First-principles data

| Compound | Space group | Case | Theory | Remark | Electron effective mass [m_e] |
|---|---|---|---|---|---|
| SrO2 | I4/mmm | at 12 GPa | PBEsol | - | 0.55 |
| C6H4BBrO2 | C2/c, no. 15 | biaxial ε∥ = -2.25%, (001) plane | TASK | - | 2.19 |
| Rb4O8ICl3 | Imm2 | -2% uniaxial strain along [010] | PBEsol | - | 0.88 |
| In2Ga3P5 | Cm | +2.4% uniaxial strain along [010], other dimensions held | PBEsol | - | 0.07 |
| Al3BAs4 | R3m | - | r2SCAN | - | 0.12 |
| HgGa2S2Se2 | P1, no. 1 | - | HSE06 | - | 0.18 |
| C5N4 | R3c, no. 161 | +2.25% shear, axes [1-100] and [11-20] | HSE06+D3 | doubtful | 2.48 |
| BaTeWO6 | P3 | - | PBEsol | doubtful: two programs disagree under PBEsol | 5.44 |